First-principles data

DFT-HSE06 predicts that N on O's site with added H near the interface of amorphous Al2O3 on bixbyite In2O3(001) (0.1 Å into the bixbyite In2O3 from interface 1) (remark: one site in one model; shallow levels aren't counted; the passivant doesn't stay bonded at the defect; includes a wider rearrangement of the stack) has a lowest-energy charge state when the Fermi level lies at the valence band edge of bixbyite In2O3 of 4 e and a thermodynamically stable charge state q at EF = Ec of bixbyite In2O3 of 0.00 e.